orthorhombic Ir₃PtSn₄ (Pmna), (010) surface
functional: BEEF-vdW, on RPBE's structures
adsorption energy of H by BEEF-vdW: -0.58 eV

tetragonal Al₇Pd₁₆Ti₃Zr₃ (P4/mmm), C interstitial defect
functional: r2SCAN
binding energy of one added C atom: 1.94 eV
volume that one added C atom takes up: 1.0 Å³
change of the cell's net moment with one C atom added: 0.00 μB